Crystal & Space group & Functional & Density of states within about 0.4 eV of the Fermi level [states/eV per atom] \\
\hline
Sr3Cu4As4 & P-3m1 & HSE06 & 0.312 \\